DFT results

orthorhombic Zr3HfO8 in Amm2, orthorhombic, (001) in-plane biaxial strain of +3%, no out-of-plane cell relaxation | PBEsol | average distance from each atom to its closest neighbor 2.095 Å | minimum first-shell distance around O 2.084 Å | longest center-to-vertex distance in the O coordination polyhedron 2.685 Å
WO3 in P1, -2.25% biaxial strain in the (001) plane, other dimensions held | PBE | average distance from each atom to its closest neighbor 1.825 Å | minimum first-shell distance around W 1.719 Å | longest center-to-vertex distance in the W coordination polyhedron 2.020 Å
monoclinic VTa4TiC4 in C2/m, monoclinic, (001) in-plane biaxial strain of +2%, no out-of-plane cell relaxation | PBEsol | average distance from each atom to its closest neighbor 2.150 Å | minimum first-shell distance around Ti 2.181 Å | longest center-to-vertex distance in the Ti coordination polyhedron 2.206 Å
wolframite WNiO4, (001) in-plane biaxial strain of +1.5%, no out-of-plane cell relaxation | r2SCAN | average distance from each atom to its closest neighbor 1.888 Å | minimum first-shell distance around Ni 2.050 Å | longest center-to-vertex distance in the Ni coordination polyhedron 2.104 Å
monoclinic CdPbS2O6 in Pm, monoclinic, keeping the PbCdSe2O6 lattice | PBEsol | average distance from each atom to its closest neighbor 1.727 Å | average S-site bond length (3 nearest neighbors) 1.555 Å
tetragonal Al4PbBaTe8 in P422, tetragonal, (001) in-plane biaxial strain of +3%, no out-of-plane cell relaxation | PBE | average distance from each atom to its closest neighbor 2.799 Å | minimum first-shell distance around Al 2.652 Å | longest center-to-vertex distance in the Al coordination polyhedron 2.680 Å
rhombohedral AlGa2GdO6 in R3, rhombohedral, keeping the InGa2AlO6 lattice | PBEsol | average distance from each atom to its closest neighbor 1.929 Å | average Gd-site bond length (6 nearest neighbors) 2.326 Å
trigonal MoWZr2S8 in P3m1, trigonal, under uniaxial strain of +1.5% in the [1-100] direction, other dimensions fixed | PBE+D3(BJ) | average distance from each atom to its closest neighbor 2.489 Å | minimum first-shell distance around S 2.447 Å | longest center-to-vertex distance in the S coordination polyhedron 2.534 Å
Bi2Sb2Te3Se3, sheet, -0.8% biaxial strain in its plane | PBE | average distance from each atom to its closest neighbor 2.894 Å | out-of-plane distance between the outermost atoms 7.738 Å | minimum first-shell distance around Sb 2.691 Å | longest center-to-vertex distance in the Sb coordination polyhedron 3.360 Å
Ga3PAs2 in Imm2, on the lattice of In3PAs2 | PBEsol | average distance from each atom to its closest neighbor 2.569 Å | average Ga-site bond length (4 nearest neighbors) 2.606 Å
orthorhombic AsInS2Te in Imm2, orthorhombic, keeping the ScInS2Te lattice | PBE | average distance from each atom to its closest neighbor 2.544 Å | average As-site bond length (4 nearest neighbors) 2.580 Å
cubic Ga4Mn in Im-3m, cubic, under uniaxial strain of -3% in the [110] direction, other dimensions fixed | PBE | average distance from each atom to its closest neighbor 2.403 Å | minimum first-shell distance around Ga 2.383 Å | longest center-to-vertex distance in the Ga coordination polyhedron 2.432 Å
TiN in Fm-3m, on the lattice of TiC | PBE | average distance from each atom to its closest neighbor 2.166 Å | average N-site bond length (6 nearest neighbors) 2.166 Å
monoclinic AgP2 in P2_1/c, monoclinic, under +1.5% shear between [001] and [010] | PBE | average distance from each atom to its closest neighbor 2.311 Å | minimum first-shell distance around Ag 2.500 Å | longest center-to-vertex distance in the Ag coordination polyhedron 2.843 Å
monoclinic NiWTi2Si4 in Pm, monoclinic, (001) in-plane biaxial strain of +2.4%, no out-of-plane cell relaxation | PBEsol | average distance from each atom to its closest neighbor 2.419 Å | minimum first-shell distance around W 2.591 Å | longest center-to-vertex distance in the W coordination polyhedron 3.266 Å
tetragonal Zr2HfSiS8 in P-4m2, tetragonal, keeping the HfZr2TiS8 lattice | PBE | average distance from each atom to its closest neighbor 2.488 Å | average Si-site bond length (4 nearest neighbors) 2.442 Å
monoclinic GeSi4 in Cm, monoclinic, keeping the SnSi4 lattice | PBE | average distance from each atom to its closest neighbor 2.449 Å | average Ge-site bond length (4 nearest neighbors) 2.495 Å
monoclinic Mo2TaCN2 in Cm, monoclinic, (100) in-plane biaxial strain of +1.6%, no out-of-plane cell relaxation | PBEsol | average distance from each atom to its closest neighbor 2.196 Å | minimum first-shell distance around C 2.193 Å | longest center-to-vertex distance in the C coordination polyhedron 2.254 Å
Sn2Ge2Se3Te in Pm, +1.12% shear strain between [010] and [001] | rev-vdW-DF2 | average distance from each atom to its closest neighbor 2.686 Å | minimum first-shell distance around Te 2.770 Å | longest center-to-vertex distance in the Te coordination polyhedron 2.957 Å
CuAg2Sn in Fm-3m, on the lattice of LiAg2Sn | PBE | average distance from each atom to its closest neighbor 2.894 Å | average Cu-site bond length (8 nearest neighbors) 2.894 Å
Hf3S2Se3Te in P3m1, +2.4% biaxial strain in the (0001) plane, other dimensions held | r2SCAN+D3(BJ) | average distance from each atom to its closest neighbor 2.650 Å | minimum first-shell distance around S 2.567 Å | longest center-to-vertex distance in the S coordination polyhedron 2.570 Å
tetragonal Sn2Zr3Ca3C2 in P-4m2, tetragonal, (100) in-plane biaxial strain of +1%, no out-of-plane cell relaxation | PBEsol | average distance from each atom to its closest neighbor 2.515 Å | minimum first-shell distance around C 2.222 Å | longest center-to-vertex distance in the C coordination polyhedron 2.509 Å
tetragonal AlScY2O6 in P4/mmm, tetragonal, keeping the Bi2ScAlO6 lattice | PBE | average distance from each atom to its closest neighbor 2.078 Å | average Y-site bond length (12 nearest neighbors) 2.784 Å
trigonal NaKCl2 in P-3m1, trigonal, (0001) in-plane biaxial strain of +1.5%, no out-of-plane cell relaxation | PBE | average distance from each atom to its closest neighbor 2.997 Å | minimum first-shell distance around K 3.167 Å | longest center-to-vertex distance in the K coordination polyhedron 3.167 Å
SnGe in R-3m, +3% biaxial strain in the (0001) plane, other dimensions held | PBEsol | average distance from each atom to its closest neighbor 2.598 Å | minimum first-shell distance around Ge 2.487 Å | longest center-to-vertex distance in the Ge coordination polyhedron 2.708 Å
BaFe2PAs in I4mm, +3.6% uniaxial strain along [110], other dimensions held | r2SCAN | average distance from each atom to its closest neighbor 2.459 Å | minimum first-shell distance around Ba 3.383 Å | longest center-to-vertex distance in the Ba coordination polyhedron 4.266 Å
CdHgSeTe in Pmm2, +1.8% shear strain between [001] and [010] | r2SCAN | average distance from each atom to its closest neighbor 2.722 Å | minimum first-shell distance around Cd 2.681 Å | longest center-to-vertex distance in the Cd coordination polyhedron 2.821 Å
monoclinic InScN2 in Pm, monoclinic, under uniaxial strain of +3% in the [100] direction, other dimensions fixed | PBEsol | average distance from each atom to its closest neighbor 2.272 Å | minimum first-shell distance around N 2.239 Å | longest center-to-vertex distance in the N coordination polyhedron 2.377 Å
monoclinic Ag3Ni2Co in Cm, monoclinic, keeping the CoNi2Cu3 lattice | PBEsol | average distance from each atom to its closest neighbor 2.350 Å | average Ag-site bond length (14 nearest neighbors) 2.587 Å
CoPd3B2 in Fmm2, on the lattice of CoNi3B2 | PBE | average distance from each atom to its closest neighbor 2.112 Å | average Pd-site bond length (15 nearest neighbors) 2.468 Å
Ge4S5Se3 in P3m1, +1.2% shear strain between [1-100] and [0001] | PBE+D3(BJ) | average distance from each atom to its closest neighbor 2.467 Å | minimum first-shell distance around Se 2.528 Å | longest center-to-vertex distance in the Se coordination polyhedron 2.541 Å
Sr6CN2Te in P4/mmm, on the lattice of Sr6CN2Se | PBEsol | average distance from each atom to its closest neighbor 2.687 Å | average Te-site bond length (12 nearest neighbors) 3.681 Å